First-principles data

Crystal, Case, Method, Remark, Result
a-SiO₂ with 4.1 surface OH sites per nm², "etch step (*O)SiF3 + HCl(g) + NH3(g) → *OH + NH3(g) + SiClF3(g) (HCl breaking the last Si-O back bond, with NH3 as the proton's relay; once the site has reacted with 2 HF), surface Si with pre-reaction bonds to F of 1.56, 1.57 and 1.57 Å and to O of 1.60 Å, of which the 1.60 Å one breaks, lateral cell area 1.45 nm²", HSE06-D3(BJ)//r²SCAN+rVV10 with a ωB97M-V cluster correction, "not checked against measurements; a proton is already shared or passed in the adsorbed state; one patch of a glass that a learned potential made; one site of one small amorphous model; the surface is metastable, as it has a lower form", energy change on co-adsorbing the two unreacted molecules (negative means bound) -1.63 eV
β-Si3N4(0001) with 6.0 NH2 and 6.0 NH per nm², "etch step (*N)SiF3 + HF(g) + HF(g) → *NH + HF(g) + SiF4(g) (HF breaking the last Si-N back bond, with a second HF as the proton's relay; once the site has reacted with 2 HF; the site also has a dative bond), 1.50 nm² cell", RPBE//r²SCAN+rVV10, not checked against measurements; a proton is already shared or passed in the adsorbed state; other bonds change too; the reference surface relaxed to a lower form, "total co-adsorption energy of the two molecules in the initial state, negative for binding -1.06 eV"
H/Ge(111) at a coverage of one H on every top-layer Ge atom, "etch step (*Ge)SiH2Cl + HF(g) + H2O(g) → *GeH + H2O(g) + SiH2ClF(g) (HF breaking the last Si-Ge back bond, with H2O as the proton's relay), lateral cell size: 1.25 nm²", rev-vdW-DF2//r²SCAN+rVV10, not checked against measurements, energy change on co-adsorbing the two unreacted molecules (negative means bound) -0.76 eV; reaction energy ΔEr (free reactants → free products) -0.82 eV; energy change on forming the adsorbed products from the separated reactants -1.23 eV; energy change on desorption of both gaseous product molecules 0.42 eV